formula & space group & case & functional & remark & shortest Sc–O bond length, q = +1 [Å] & Δr(Sc) from the lattice site, q = +1 [Å] & shortest Sc–O bond length, q = -1 [Å] & Δr(Sc) from the lattice site, q = -1 [Å] \\
\hline
PZT 50/50 (Pb$_{2}$ZrTiO$_{6}$) & No. 160 & Sc atom occupying a Zr lattice site (ScZr) & r2SCAN meta-GGA & this charge state isn't settled & 2.00 & 0.36 & 2.03 & 0.10 \\